O-bridged dimer HO–Si–O–Si(O)–OCH3 (strain ε = −1%) by GGA-PBE → ΔE(strain + steric) 0.31 eV per dimer, ionisation energy 4.32 eV
HeTi8 (#156), no spin by r2SCAN meta-GGA → theoretical bandgap energy 0.0 eV
DyNi4Sc (#216) by r2SCAN meta-GGA (remark: 4f moments left out) → net magnetic moment μ 0.0 μ_B/atom
ThRu3C (Pm-3m) by r2SCAN meta-GGA → E_form -0.3 eV/atom
(001) CsPb6Rh2 surface (#127) by GGA-PBE → workfunction 1.2 eV
BiCuTe2 (#156) by r2SCAN+rVV10 → E_form -0.1 eV/atom; vs lab value: BiCuTe2 (phase not stated): formation enthalpy -61.3 kJ/mol (298 K, EMF)
GeLaNi (#129) by r2SCAN meta-GGA → atomic volume 21 Å³ per atom
Si: silicon with 1 P added and 3 Si removed, in charge state +1, structure 025eb3 by PBEsol → net change in energy since the start -1.30 eV
LaNiGeSi (Cmcm), (110) surface by PET-MAD (on structures that it relaxed, not DFT) → dissociative adsorption barrier of gas-phase H2 (MLIP, on MLIP-relaxed structures) 0.00 eV, dissociation barrier of adsorbed H2 (MLIP, on MLIP-relaxed structures) 0.06 eV
(100) RhYZn surface (#62) by r2SCAN+rVV10 → workfunction 3.1 eV
TiN: the TiN(001) surface with 1 Hf, 1 N and 2 H added, structure fde39c by r2SCAN meta-GGA → net change in energy since the start -0.40 eV
SiGe on Ge at −2.5% strain, with Si–Si pairs by GGA-PBEsol → barrier strain magnitude 0.385 %
YRhSi3 (I4mm), (100) surface by r2SCAN meta-GGA → E_surf 1.2 J m-2
SmTaO4 (C2/c), Ca on Sm's site by the study of a defect (r2SCAN, against HSE06's band edges, with one trapped carrier's self-interaction removed) → classical capture barrier 2.57 eV, peak position of the acceptor luminescence band 3.59 eV, formation energy of the defect with the Fermi level at mid-gap, under growth conditions that favour it -0.12 eV
H6KRbSi2 (#160) by GGA-PBE → E_form -0.1 eV/atom
CaPb(BO3)2 (R-3) by r2SCAN meta-GGA → electron effective mass 1.00 m_e